{"compound": "rock-salt CTi", "space_group": "Fm-3m", "method": "derived from VASP (r²SCAN) and from the RPA on formation and cohesion (on r²SCAN's orbitals)", "ΔEf(RPA) − ΔEf(DFT) [eV per atom]": 0.071}
{"compound": "titanium tantalum carbide (Ti3TaC4)", "space_group": "Pm-3m", "method": "derived from our DFT code (r²SCAN) and from the RPA on formation and cohesion (on r²SCAN's orbitals)", "ΔEf(RPA) − ΔEf(DFT) [eV per atom]": 0.044}
{"compound": "SbSc5Te5", "space_group": "C2/m", "method": "derived from our DFT code (r²SCAN) and from the RPA on formation and cohesion (on r²SCAN's orbitals)", "ΔEf(RPA) − ΔEf(DFT) [eV per atom]": 0.057}
{"compound": "wurtzite BeO", "method": "derived from our DFT code (r²SCAN) and from the RPA on formation and cohesion (on r²SCAN's orbitals)", "ΔEf(RPA) − ΔEf(DFT) [eV per atom]": -0.092}
{"compound": "Hf2N2S", "space_group": "P-3m1", "method": "derived from our DFT code (r²SCAN) and from the RPA on formation and cohesion (on r²SCAN's orbitals)", "ΔEf(RPA) − ΔEf(DFT) [eV per atom]": 0.131}
{"compound": "SrCu3Ga2 intermetallic", "space_group": "Cmcm", "method": "derived from our DFT code (r²SCAN) and from the RPA on formation and cohesion (on r²SCAN's orbitals)", "ΔEf(RPA) − ΔEf(DFT) [eV per atom]": -0.002}
{"compound": "CuGaO3SSr2", "space_group": "P4/nmm", "method": "derived from our DFT code (r²SCAN) and from the RPA on formation and cohesion (on r²SCAN's orbitals)", "ΔEf(RPA) − ΔEf(DFT) [eV per atom]": -0.05}
{"compound": "Ti6PdGe", "space_group": "Pm-3", "method": "derived from our DFT code (r²SCAN) and from the RPA on formation and cohesion (on r²SCAN's orbitals)", "ΔEf(RPA) − ΔEf(DFT) [eV per atom]": 0.032}
{"compound": "SrNb4O6", "space_group": "P4/mmm", "method": "derived from our DFT code (r²SCAN) and from the RPA on formation and cohesion (on r²SCAN's orbitals)", "ΔEf(RPA) − ΔEf(DFT) [eV per atom]": 0.066}
{"compound": "CuTaNbS4", "space_group": "P3m1", "method": "derived from ABINIT (r²SCAN) and from the RPA on formation and cohesion (on r²SCAN's orbitals)", "ΔEf(RPA) − ΔEf(DFT) [eV per atom]": 0.032}
{"compound": "lithium gallium sulfide (LiGaS2)", "space_group": "Pna21", "method": "derived from our DFT code (r²SCAN) and from the RPA on formation and cohesion (on r²SCAN's orbitals)", "ΔEf(RPA) − ΔEf(DFT) [eV per atom]": -0.04}